With r2SCAN meta-GGA, we obtain for Pd migration by the interstitial mechanism in wurtzite GaN [P63mc] (path: the lowest for long-range travel within one plane, charge +2) (remark: a change of spin could lower the barrier; a rival form or path lies close; the supercell may bias an open shell's anisotropy; not checked against measurements) a lowest principal value of the saddle's elastic dipole less the ground state's orientation average (positive if it expands the crystal) of 0.8 eV, a middle principal value of the saddle's elastic dipole less the ground state's orientation average (positive if it expands the crystal) of 4.4 eV and a highest principal value of the saddle's elastic dipole less the ground state's orientation average (positive if it expands the crystal) of 7.0 eV.
Calculations on Al_i migration in monoclinic hafnium oxide [P21/c, monoclinic] (path: the lowest for long-range travel within one plane, charge +3) with r2SCAN meta-GGA (remark: not checked against measurements) yield a lowest principal value of the saddle's elastic dipole less the ground state's orientation average (positive if it expands the crystal) of -13.2 eV, a middle principal value of the saddle's elastic dipole less the ground state's orientation average (positive if it expands the crystal) of 9.7 eV and a highest principal value of the saddle's elastic dipole less the ground state's orientation average (positive if it expands the crystal) of 18.0 eV.
With HSE06 hybrid DFT, we obtain for C migration by the vacancy mechanism in wurtzite ZnO [P63mc] (path: the lowest for long-range travel, on O's site, paired with a vacancy of O, charge 0) (remark: a rival form or path lies close; not checked against measurements) a lowest principal value of the saddle's elastic dipole less the ground state's orientation average (positive if it expands the crystal) of -5.1 eV, a middle principal value of the saddle's elastic dipole less the ground state's orientation average (positive if it expands the crystal) of 6.7 eV and a highest principal value of the saddle's elastic dipole less the ground state's orientation average (positive if it expands the crystal) of 10.4 eV.
Calculations on Sb migration by the vacancy mechanism in 4H-SiC [P63mc] (path: the lowest for long-range travel within one plane, on Si's site, paired with a vacancy of Si, charge +1) with HSE06 hybrid DFT (remark: a rival form or path lies close; the supercell may bias an open shell's anisotropy; not checked against measurements) yield a lowest principal value of the saddle's elastic dipole less the ground state's orientation average (positive if it expands the crystal) of 6.7 eV, a middle principal value of the saddle's elastic dipole less the ground state's orientation average (positive if it expands the crystal) of 9.6 eV and a highest principal value of the saddle's elastic dipole less the ground state's orientation average (positive if it expands the crystal) of 34.3 eV.
With r2SCAN meta-GGA, we obtain for vacancy-mediated carbon diffusion on the oxygen sublattice in cubic yttrium oxide [Ia-3, cubic] (path: the lowest for long-range travel, charge 0) (remark: a rival form or path lies close; not checked against measurements) a lowest principal value of the saddle's elastic dipole less the ground state's orientation average (positive if it expands the crystal) of 2.2 eV, a middle principal value of the saddle's elastic dipole less the ground state's orientation average (positive if it expands the crystal) of 9.3 eV and a highest principal value of the saddle's elastic dipole less the ground state's orientation average (positive if it expands the crystal) of 14.7 eV.
Calculations on C_i migration in A-lanthanum oxide (path: the lowest for long-range travel within one plane, charge -2) with HSE06 hybrid DFT (remark: a rival form or path lies close; not checked against measurements) yield a lowest principal value of the saddle's elastic dipole less the ground state's orientation average (positive if it expands the crystal) of -6.1 eV, a middle principal value of the saddle's elastic dipole less the ground state's orientation average (positive if it expands the crystal) of -1.2 eV and a highest principal value of the saddle's elastic dipole less the ground state's orientation average (positive if it expands the crystal) of 10.4 eV.
With HSE06 hybrid DFT, we obtain for Li migration by the interstitial mechanism in HfZrO4 [Pc] (an ordered alloy, path: the lowest for long-range travel along one line, charge +1) (remark: a rival form or path lies close; not checked against measurements) a lowest principal value of the saddle's elastic dipole less the ground state's orientation average (positive if it expands the crystal) of -5.9 eV, a middle principal value of the saddle's elastic dipole less the ground state's orientation average (positive if it expands the crystal) of 0.6 eV and a highest principal value of the saddle's elastic dipole less the ground state's orientation average (positive if it expands the crystal) of 5.3 eV.
Calculations on C migration by the interstitial mechanism in BN [F-43m] (path: the lowest for long-range travel, charge 0) with r2SCAN meta-GGA (remark: a rival form or path lies close; not checked against measurements) yield a lowest principal value of the saddle's elastic dipole less the ground state's orientation average (positive if it expands the crystal) of -13.1 eV, a middle principal value of the saddle's elastic dipole less the ground state's orientation average (positive if it expands the crystal) of -8.9 eV and a highest principal value of the saddle's elastic dipole less the ground state's orientation average (positive if it expands the crystal) of 21.5 eV.
With RPBE, we obtain for vacancy-mediated silicon diffusion on the rhodium sublattice in fcc rhodium (path: the lowest for long-range travel) (remark: the same calculation in PBEsol missed its lab check) a lowest principal value of the saddle's elastic dipole less the ground state's orientation average (positive if it expands the crystal) of 0.0 eV, a middle principal value of the saddle's elastic dipole less the ground state's orientation average (positive if it expands the crystal) of 2.9 eV and a highest principal value of the saddle's elastic dipole less the ground state's orientation average (positive if it expands the crystal) of 9.9 eV.
Calculations on vacancy-mediated zirconium diffusion on the titanium sublattice in rock-salt titanium nitride (path: the lowest for long-range travel) with r2SCAN meta-GGA (remark: not checked against measurements) yield a lowest principal value of the saddle's elastic dipole less the ground state's orientation average (positive if it expands the crystal) of -6.9 eV, a middle principal value of the saddle's elastic dipole less the ground state's orientation average (positive if it expands the crystal) of -2.5 eV and a highest principal value of the saddle's elastic dipole less the ground state's orientation average (positive if it expands the crystal) of 31.1 eV.
Calculations on vacancy-mediated ruthenium diffusion on the titanium sublattice in C54 titanium disilicide [Fddd, orthorhombic] (path: the lowest for long-range travel along one line) with DFT (PBEsol) (remark: a rival form or path lies close; not checked against measurements) yield a lowest principal value of the saddle's elastic dipole less the ground state's orientation average (positive if it expands the crystal) of -2.1 eV, a middle principal value of the saddle's elastic dipole less the ground state's orientation average (positive if it expands the crystal) of 8.8 eV and a highest principal value of the saddle's elastic dipole less the ground state's orientation average (positive if it expands the crystal) of 18.0 eV.
With HSE06 hybrid DFT, we obtain for Br migration by the interstitial mechanism in α-Al2O3 [R-3c] (path: the lowest for long-range travel, charge +1) (remark: a rival form or path lies close; not checked against measurements) a lowest principal value of the saddle's elastic dipole less the ground state's orientation average (positive if it expands the crystal) of -20.5 eV, a middle principal value of the saddle's elastic dipole less the ground state's orientation average (positive if it expands the crystal) of -3.3 eV and a highest principal value of the saddle's elastic dipole less the ground state's orientation average (positive if it expands the crystal) of 17.5 eV.
Calculations on Ge migration by the vacancy mechanism in wurtzite AlN [P63mc] (path: the lowest for long-range travel within one plane, on Al's site, paired with a vacancy of Al, charge -2) with r2SCAN meta-GGA (remark: a rival form or path lies close; not checked against measurements) yield a lowest principal value of the saddle's elastic dipole less the ground state's orientation average (positive if it expands the crystal) of -12.4 eV, a middle principal value of the saddle's elastic dipole less the ground state's orientation average (positive if it expands the crystal) of 0.2 eV and a highest principal value of the saddle's elastic dipole less the ground state's orientation average (positive if it expands the crystal) of 6.1 eV.
With r2SCAN meta-GGA, we obtain for As_i migration in rock-salt magnesium oxide (path: the lowest for long-range travel, charge -1) (remark: not checked against measurements) a lowest principal value of the saddle's elastic dipole less the ground state's orientation average (positive if it expands the crystal) of -3.1 eV, a middle principal value of the saddle's elastic dipole less the ground state's orientation average (positive if it expands the crystal) of -0.9 eV and a highest principal value of the saddle's elastic dipole less the ground state's orientation average (positive if it expands the crystal) of 15.7 eV.
Calculations on B_i migration in α-quartz germanium dioxide (path: the lowest for long-range travel, charge +1) with HSE06 hybrid DFT (remark: not checked against measurements) yield a lowest principal value of the saddle's elastic dipole less the ground state's orientation average (positive if it expands the crystal) of -6.0 eV, a middle principal value of the saddle's elastic dipole less the ground state's orientation average (positive if it expands the crystal) of 0.0 eV and a highest principal value of the saddle's elastic dipole less the ground state's orientation average (positive if it expands the crystal) of 6.2 eV.
Calculations on Ta migration by the interstitial mechanism in zinc-blende SiGe [F-43m] (an ordered alloy, path: the lowest for long-range travel, charge 0) with DFT (PBEsol) (remark: a change of spin could lower the barrier; not checked against measurements) yield a lowest principal value of the saddle's elastic dipole less the ground state's orientation average (positive if it expands the crystal) of 7.3 eV, a middle principal value of the saddle's elastic dipole less the ground state's orientation average (positive if it expands the crystal) of 7.3 eV and a highest principal value of the saddle's elastic dipole less the ground state's orientation average (positive if it expands the crystal) of 11.8 eV.